We ran DFT (r2SCAN) on Pt2SnBi (Pmmn) and found that its compression modulus is 127 GPa.
We ran r2SCAN shifted to the HSE06 gap on Li6NIBr2 (C2/m) and found that its optical absorption edge at 1 μm⁻¹ (direct transitions only) is 3.69 eV, its computed optical absorption onset relative to E_g is 0.14 eV, its optical absorption edge at 10 μm⁻¹ (direct transitions only) is 4.33 eV, its linear absorption coefficient (direct transitions, 589 nm) is 0.00 per μm and its ideal solar cell efficiency for a 0.5 μm thick absorber with direct absorption only is 0.6 %.
We ran r2SCAN+U on SrCu(SO4)2 (P-1) and found that its average Sr Bader charge is 1.73 e, its average Cu Bader charge is 1.40 e, its average S Bader charge is 4.06 e and its average O Bader charge is -1.41 e.
When ZrAg2Zn (P4mm) is calculated with DFT (r2SCAN), the enthalpy of formation is -0.1 eV per atom.
When MgCd2MnTe4 (Pmm2) is calculated with r2SCAN+rVV10, the largest sphere-integrated spin magnetisation is 4.37 μ_B.
When Ca3Mg7Sn4 (C2/m) is calculated with DFT (r2SCAN), the average imaginary part of the interband relative permittivity (800–2500 nm) is 25.
We ran r2SCAN+rVV10 shifted to the HSE06 gap on NaBiCl4 (C2/c) and found that its optical absorption edge at 1 μm⁻¹ (direct transitions only) is 4.83 eV, its computed optical absorption onset relative to E_g is 0.01 eV, its optical absorption edge at 10 μm⁻¹ (direct transitions only) is 4.90 eV, its linear absorption coefficient (direct transitions, 589 nm) is 0.00 per μm and its ideal solar cell efficiency for a 0.5 μm thick absorber with direct absorption only is 0.0 %.
When LaYGe2 (Pmc2_1) is calculated with DFT (r2SCAN), the shear elastic modulus is 47.8 GPa, the E is 118 GPa, the Poisson's coefficient ν is 0.24, the D_calc is 6.20 g cm⁻³, the incompressibility K is 75.3 GPa and the A_U is 0.32.
When In7Te (Fm-3m) is calculated with DFT (r2SCAN), the R(450 nm) is 77 %, the R(550 nm) is 76 %, the R(633 nm) is 75 % and the R(650 nm) is 74 %.
We ran DFT (r2SCAN) on Sc4Ir2Al (R-3m) and found that its DOS at E_F with SOC is 0.52 per eV per atom and its binding energy per atom relative to free atoms (SOC included) is 5.46 eV per atom.
We ran r2SCAN+U shifted to the HSE06 gap on LiFeV(P2O7)2 (P1) and found that its optical absorption edge at 1 μm⁻¹ (direct transitions only) is 3.29 eV, its computed optical absorption onset relative to E_g is 0.27 eV, its optical absorption edge at 10 μm⁻¹ (direct transitions only) is 3.89 eV, its linear absorption coefficient (direct transitions, 589 nm) is 0.00 per μm and its ideal solar cell efficiency for a 0.5 μm thick absorber with direct absorption only is 2.1 %.
We ran r2SCAN+rVV10 on K3NpTi2Te6 (C2/m) and found that its density of states effective mass for electrons is 1.1 m_e, its conduction band effective density of states N_c at 300 K is 2.7e+19 cm^-3, its energy separation to the next conduction band of the same spin is 0.14 eV, its separation between the spin-up and spin-down conduction band minima is 0.59 eV, its m_h is 1.3 m_e and its density-of-states mass m_d* for holes is 2.3 m_e.